Calculated properties

compound  symmetry  system  method  remark  result
NbRu3(100) slab  I4/mmm  slab thickness = 3.8 Å  GGA-PBEsol  -  density of states N(E) averaged over approximately EF ± 0.2 eV 1.712 states/eV per atom
MgHfSn2  R-3m  (10-10) surface, 4.8 Å film  HSE06 hybrid DFT  doubtful  density of states N(E) averaged over approximately EF ± 0.2 eV 0.409 states/eV per atom
ScSbTe(010) slab  Pnma  slab thickness = 8.1 Å  optB88-vdW  -  density of states N(E) averaged over approximately EF ± 0.2 eV 0.238 states/eV per atom
InSn2Sb(110) slab  I-42d  slab thickness = 9.3 Å  DFT-LDA  -  density of states N(E) averaged over approximately EF ± 0.2 eV 0.242 states/eV per atom
Hf6Zr2N(111) slab  Fm-3m  slab thickness = 15.4 Å  r2SCAN+SOC  -  density of states N(E) averaged over approximately EF ± 0.2 eV 1.170 states/eV per atom
Fe5Co3(100) slab  I4/mmm  slab thickness = 7.9 Å  GGA-PBEsol  -  density of states N(E) averaged over approximately EF ± 0.2 eV 0.764 states/eV per atom; spin polarization near EF -52.88 %; maximum local spin moment 2.842 Bohr magnetons
SrPd4Si2(001) slab  P4_2/mnm  slab thickness = 9.4 Å  HSE06 hybrid DFT  doubtful  density of states N(E) averaged over approximately EF ± 0.2 eV 0.505 states/eV per atom
VPtS4  C2/m  sheet, 1 layer  r2SCAN+rVV10  -  density of states N(E) averaged over approximately EF ± 0.2 eV 0.219 states/eV per atom; spin polarization near EF 58.54 %; maximum local spin moment 1.108 Bohr magnetons
Pd5Au(100) slab  C2/m  slab thickness = 9.0 Å  GGA-PBEsol  -  density of states N(E) averaged over approximately EF ± 0.2 eV 1.870 states/eV per atom
rhodium metal(0001) slab  R-3m  slab thickness = 13.1 Å  rev-vdW-DF2  -  density of states N(E) averaged over approximately EF ± 0.2 eV 1.707 states/eV per atom
Nb3WMo2  Cm  (010) surface, 8.0 Å film  HSE06 hybrid DFT  -  density of states N(E) averaged over approximately EF ± 0.2 eV 0.768 states/eV per atom
LuFe4Ge2  -  slab cut parallel to the (100) plane, thickness ≈ 10 Å, Sn substituted for the outermost Ge  r2SCAN meta-GGA  -  density of states N(E) averaged over approximately EF ± 0.2 eV 0.804 states/eV per atom; spin polarization near EF -18.00 %; maximum local spin moment 2.742 Bohr magnetons
CuNb2Se6  C2/m  nanosheet, N = 2 layers  rVV10  -  density of states N(E) averaged over approximately EF ± 0.2 eV 0.391 states/eV per atom
ZrIr(001) slab  Cmcm  slab thickness = 6.5 Å  HISS  -  density of states N(E) averaged over approximately EF ± 0.2 eV 0.461 states/eV per atom
Fe2IrRh6  C2/m  -  GGA-PBEsol  -  density of states N(E) averaged over approximately EF ± 0.2 eV 1.218 states/eV per atom; spin polarization near EF 20.70 %; Voigt–Reuss–Hill shear modulus 132.3 GPa; E_VRH 341.1 GPa; maximum local spin moment 2.665 Bohr magnetons; VRH Poisson's ratio 0.289
BaSrPtGe(11-20) slab  R3m  slab thickness = 4.4 Å  DFT-LDA  doubtful  density of states N(E) averaged over approximately EF ± 0.2 eV 1.074 states/eV per atom
TaVMo(100) slab  P4/nmm  slab thickness = 4.7 Å  HSE06 hybrid DFT  -  density of states N(E) averaged over approximately EF ± 0.2 eV 0.701 states/eV per atom
Ag6Cu(11-20) slab  R-3m  slab thickness = 4.3 Å  r2SCAN meta-GGA  doubtful  density of states N(E) averaged over approximately EF ± 0.2 eV 0.369 states/eV per atom
PdNiSn4(101) slab  P4/mmm  slab thickness = 14.6 Å  HISS  -  density of states N(E) averaged over approximately EF ± 0.2 eV 0.331 states/eV per atom
V3AsN(110) slab  Cmcm  slab thickness = 5.9 Å  optB88-vdW  -  density of states N(E) averaged over approximately EF ± 0.2 eV 0.838 states/eV per atom
Ti3In  -  (001) film, about 10 Å thick ({10-10} on the underlying hexagonal axes), with Al for the outermost In  HSE06 hybrid DFT  -  density of states N(E) averaged over approximately EF ± 0.2 eV 0.682 states/eV per atom
Zr2MoAu  P4/mmm  (110) surface, 9.6 Å film  WC  -  density of states N(E) averaged over approximately EF ± 0.2 eV 0.950 states/eV per atom
LaCuAuGe2(100) slab  I-4m2  slab thickness = 10.7 Å  r2SCAN meta-GGA  -  density of states N(E) averaged over approximately EF ± 0.2 eV 0.375 states/eV per atom
manganese aluminum(110) slab  Pm-3m  slab thickness = 6.2 Å  r2SCAN+rVV10  -  density of states N(E) averaged over approximately EF ± 0.2 eV 0.584 states/eV per atom; spin polarization near EF -50.48 %; maximum local spin moment 3.835 Bohr magnetons
WSeTe  C2/m  nanosheet, N = 2 layers  r2SCAN+D3(BJ)  -  density of states N(E) averaged over approximately EF ± 0.2 eV 0.236 states/eV per atom
Nb2CSSe  P3m1  nanosheet, layer count 1  r2SCAN+rVV10  -  density of states N(E) averaged over approximately EF ± 0.2 eV 0.230 states/eV per atom
CuZnAs(0001) slab  P-3m1  slab thickness = 14.4 Å  GGA-PBEsol  -  density of states N(E) averaged over approximately EF ± 0.2 eV 0.407 states/eV per atom
TaNbW2  Fm-3m  (110) surface, 4.5 Å film  r2SCAN+SOC  -  density of states N(E) averaged over approximately EF ± 0.2 eV 1.247 states/eV per atom
CrNiN2(110) slab  I-42d  slab thickness = 7.6 Å  r2SCAN meta-GGA  doubtful  density of states N(E) averaged over approximately EF ± 0.2 eV 0.260 states/eV per atom; spin polarization near EF 44.20 %; maximum local spin moment 1.461 Bohr magnetons
Nb3MoRu2  -  slab cut parallel to the (010) plane, slab thickness ca. 13 Å, Miller indices {110} referred to the underlying cubic lattice  GGA-PBEsol  -  density of states N(E) averaged over approximately EF ± 0.2 eV 0.802 states/eV per atom
TaIr2Ga  I4/mmm  -  r2SCAN-L  -  density of states N(E) averaged over approximately EF ± 0.2 eV 0.245 states/eV per atom; mean magnitude of the group velocity on the Fermi surface 3.993 10⁵ m/s
HfZr4C4(100) slab  I4/m  slab thickness = 11.1 Å  r2SCAN meta-GGA  -  density of states N(E) averaged over approximately EF ± 0.2 eV 0.258 states/eV per atom